First-principles data

α-GaN, Mn replacing Ga adjacent to Mg replacing Ga (Mn_Ga–Mg_Ga), charge 0, spin 3/2, about Cs symmetry, nucleus: Ga with 4 N at 1.94 to 1.95 Å, 3.22 Å from the atom with the most spin, mean of 2 alike
functional: DD-PBE0 on HSE06 geometries
quadrupole coupling eQVzz/h of ⁶⁹Ga: 5.00 MHz
net spin on the atom (in its Voronoi cell): 0.013 electrons